crystal, case, method, remark, result
InGaZnO4 in the amorphous state, "reaction In-O + NH3 → In-NH2 + H-O of one molecule with one In-O bond, one representative bond of length 2.14 Å between the attacked In (bound to 6 O) and the departing O (bound to 1 Ga and 2 In, at 120° and 131° to the bond)", transition-state theory on r2SCAN+rVV10, "not checked against measurements; a learned potential made the glass; other bonds change too; may be several orders of magnitude too high; the search is unsure in glasses with a metal; rough, as the saddle's unstable mode wasn't resolved; no tunnelling or back reaction", "log10 of the rate constant in s⁻¹ (once the molecule is beside the bond, 25 °C) 7.4; log10 of the rate per bond in s⁻¹ (in equilibrium with the gas at 1 bar, 25 °C) -31.0"
inward diffusion of F at the Si/Ti-terminated Ti5Si3(0001) surface, "the most weakly bound atom of an adsorbed layer of 10.4 F atoms/nm² (5 per cell), with the others left on the surface, from its most stable site up to 2.15 Å deep to that 2.15 to 4.3 Å deep", BEEF-vdW + harmonic transition-state theory on rescaled rev-vdW-DF2 geometries and vibrations, not checked against measurements, log10 of the rate constant in s⁻¹ (200 °C) -2.7; log10 of the rate constant in s⁻¹ (300 °C) -0.1; log10 of the rate constant in s⁻¹ (400 °C) 1.8